{"formula": "ScNbB2O6", "sg": "R-3, rhombohedral", "xc": "r2SCAN meta-GGA", "G [GPa]": 69, "Young's modulus (Y) [GPa]": 184}
{"formula": "S4O12", "sg": "P-42_1c, tetragonal", "xc": "r2SCAN+D4", "net magnetization [μ_B/atom]": 0.00}
{"formula": "BiCuC2O6", "sg": "P2_1, monoclinic", "xc": "r2SCAN+rVV10", "mean atomic volume [Å^3/atom]": 12.2}
{"formula": "Ru2Fe4Sr2BaGe6", "sg": "I4/mmm, tetragonal", "xc": "r2SCAN meta-GGA", "G [GPa]": 45, "Young's modulus (Y) [GPa]": 108}